First-principles data

| Crystal | Symmetry | System | Functional | Formation energy [eV] |
|---|---|---|---|---|
| CrB-type YSi | Cmcm | neutral Si vacancy, Si-rich | r2SCAN | 2.66 |